DFT results

At the DFT-HSE06 level, MnSb2 (manganese diantimonide) (I4/mcm) (remark: without LO-TO splitting) shows a highest phonon wavenumber at q = 0 (without LO–TO splitting) of 192 cm⁻¹.

According to DFT-HSE06, NaK2AgO2 (I4/mmm) has a V/N of 22 Å^3/atom.

According to DFT-PBEsol, GaBr2I (P6_3/mmc) has a V/N of 38 Å^3/atom.

According to DFT-PBEsol, reidite-type hafnium orthosilicate (-1.2% biaxial strain in the (110) plane) has a strain energy of 3.815 meV atom⁻¹ and a direction-averaged in-plane stress σip (positive for tension) of -5.303 GPa.